Calculations on diffusion of the pair of substitutional Ru and a vacancy on Al sites along the Σ3 (112)[1-10] symmetric tilt grain boundary in L12 Al3Sc with r2SCAN (remark: not checked against measurements) yield a segregation energy of the defect from the Al₃Sc lattice interior (negative = trapped at the boundary) of -0.63 eV.